{"compound": "Be3S2O8Cl2", "space_group": "I-4", "method": "the Bethe-Salpeter equation (on r2SCAN's bands)", "BSE binding energy of the lowest singlet exciton [eV]": 1.106, "first bright exciton energy above S1 [meV]": 12, "energy difference ΔE between the first non-dark singlet state and the lowest singlet state [meV]": 12, "total oscillator strength per unit volume of the lowest-energy bright exciton [per nm³]": 0.15, "first bright exciton's oscillator strength in its most strongly absorbed polarisation [per nm³]": 0.2, "exciton singlet–triplet splitting [meV]": 405.9}
{"compound": "Cr5K2O10", "space_group": "C2/m", "method": "r2SCAN+U", "formation energy [eV atom⁻¹]": -2.19}
{"compound": "GaZnNi2", "space_group": "Fm-3m", "system": "no spin", "method": "DFT (r2SCAN)", "rigidity modulus [GPa]": 41, "tensile modulus [GPa]": 115}
{"compound": "AlOCl", "space_group": "Pca21", "method": "hybrid DFT (HSE06)", "calculated minimum direct band gap [eV]": 5.62}
{"compound": "BiMnO2Br", "space_group": "P4mm", "method": "r2SCAN+rVV10", "max. atomic moment [μ_B]": 4.05, "magnetisation μ0M [T]": 0.00, "min(E_non-FM) − EFM [meV per magnetic atom]": -63}
{"compound": "TiBa2PoO6", "space_group": "Pmmn", "method": "hybrid DFT (HSE06)", "formation energy [eV atom⁻¹]": -2.47}
{"compound": "Ir2Eu2Si", "space_group": "C2/c", "method": "DFT (r2SCAN)", "magnetic moment [μB per atom]": 2.76}
{"compound": "GaMgLiH6", "space_group": "P2/c", "method": "DFT (r2SCAN)", "magnetic moment [μB per atom]": 0.00}